| Crystal | Symmetry | System | Functional | Result |
|---|---|---|---|---|
| ZrGe2N4 | R3m, No. 160 | +3% strain applied along the [0001] axis | DFT-PBEsol | mean electron effective mass 0.13 m_e |
| CoAuAl3 | P3m1, No. 156 | - | MACE-MPA-0 (machine-learned potential) | volume 15.4 Å³/atom |